{"formula": "WGe2", "sg": "I4/mmm", "case": "+1.5% uniaxial strain along [001]", "xc": "PBEsol", "DOS within ~0.2 eV of EF [states/eV per atom]": 0.310, "avg. Fermi velocity vF [10⁵ m/s]": 4.827, "elastic strain energy [meV atom⁻¹]": 3.331, "applied uniaxial stress (σ > 0 for tension) [GPa]": 4.744}
{"formula": "Co3NiSi4", "sg": "R3, no. 146", "case": "fixed Co3PdSi4 cell", "xc": "LDA", "DOS within ~0.2 eV of EF [states/eV per atom]": 0.417}